Simulation summary

formula & functional & remark & log10 of the rate constant in s⁻¹ (300 °C, in 100 Pa of N2) \\
\hline
the gas-phase reaction Al(CH3CH(CH2)CH3)Br2 → Al(CH3)Br2 + CH3CHCH2 & transition-state theory on PBE0-D3(BJ) with Lindemann falloff & the same calculation in ωB97M-V missed its lab check on main-group rates & -0.5 \\